Computed values

Ti2Cu in I4/mmm by r2SCAN → modulus of rigidity (G) 60 GPa, Young's modulus 158 GPa
rhombohedral NaYS2 in No. 166 by r2SCAN → modulus of rigidity (G) 33 GPa, Young's modulus 82 GPa
orthorhombic Cu3Te4Cl3 in No. 20 by r²SCAN+rVV10 → modulus of rigidity (G) 9 GPa, Young's modulus 22 GPa
trigonal Al2VO4(PO4) in No. 152 by r²SCAN+U → modulus of rigidity (G) 23.4 GPa, Young's modulus 51 GPa
tetragonal Lu4Al2O in No. 139 by r2SCAN → modulus of rigidity (G) 45 GPa, Young's modulus 113 GPa
ThMnNi4 in F-43m by r2SCAN → modulus of rigidity (G) 57 GPa, Young's modulus 151 GPa
BaAg4TeSe2 in Cmcm by r²SCAN+rVV10 → modulus of rigidity (G) 12.3 GPa, Young's modulus 34.2 GPa
LaIrGe3 in I4mm by r2SCAN → modulus of rigidity (G) 55.1 GPa, Young's modulus 142 GPa
orthorhombic RuSeS in No. 29 by r2SCAN → modulus of rigidity (G) 115 GPa, Young's modulus 280 GPa
monoclinic TlSbTeSe in No. 14 by r2SCAN → modulus of rigidity (G) 10 GPa, Young's modulus 25 GPa
cubic LaB6 in No. 221 by r2SCAN → modulus of rigidity (G) 140 GPa, Young's modulus 334 GPa; vs observed: Young's modulus = 478.56 GPa (293 K)
L21 Co2MnSb by r2SCAN → modulus of rigidity (G) 89 GPa, Young's modulus 231 GPa
TbAsO4 in I41/a by PBE → modulus of rigidity (G) 66.1 GPa, Young's modulus 172 GPa
cubic K4SrU3O12 in No. 229 by r2SCAN → modulus of rigidity (G) 49 GPa, Young's modulus 126 GPa
tetragonal YAu8In in No. 83 by PBE → modulus of rigidity (G) 18.4 GPa, Young's modulus 52 GPa
tetragonal Rh2NbSb in No. 139 by r2SCAN → modulus of rigidity (G) 53 GPa, Young's modulus 146 GPa
orthorhombic FeO2H in No. 58 by PBE → modulus of rigidity (G) 86 GPa, Young's modulus 219 GPa
orthorhombic WFeSi in No. 62 by r2SCAN → modulus of rigidity (G) 132.5 GPa, Young's modulus 334 GPa
orthorhombic CoAu2Ga6 in No. 71 by r2SCAN → modulus of rigidity (G) 23 GPa, Young's modulus 64 GPa
hexagonal Y3Ni2RhGa3 in No. 189, spin-unpolarized by r2SCAN → modulus of rigidity (G) 31 GPa, Young's modulus 84 GPa
monoclinic LiIrTe4 in No. 14 by r2SCAN → modulus of rigidity (G) 40.4 GPa, Young's modulus 98 GPa
MnMoN2 in Pbcm by r2SCAN → modulus of rigidity (G) 124.8 GPa, Young's modulus 321 GPa
cubic HgPd3S4 in No. 223 by r2SCAN → modulus of rigidity (G) 27 GPa, Young's modulus 74 GPa
cubic ZnNiTe in No. 216 by r²SCAN+rVV10 → modulus of rigidity (G) 33 GPa, Young's modulus 90 GPa